DFT-r2SCAN gives S on O's site next to interstitial H in monoclinic HfO2 in P21/c (remark: S_O–H_i(+7) is lower with its parts further apart; S_O–H_i(+7) may not be converged; the host may rearrange around S_O(+6); S_O(+6) may not be converged; a level of S_O–H_i may be missing) a binding energy Eb (> 0 is attractive) for S(O)⁺⁶ + Hᵢ⁺¹ -> (S(O)-Hᵢ)⁺⁷ of -0.83 eV.
DFT-r2SCAN predicts that the (110) surface of CdZn3Se4 in P-43m (ending in CdZnSe2 over Se, from the bulk band edges) has a CBM depth below vacuum of 4.3 eV.